The (11-1) surface of GaIr2Tb2 (C2/c) was studied in DFT-r2SCAN, where its surface energy equals 1.30 J/m2.

The (301) surface of Ca8La (I4/mmm) was studied in DFT-r2SCAN, where its surface energy equals 0.50 J/m2.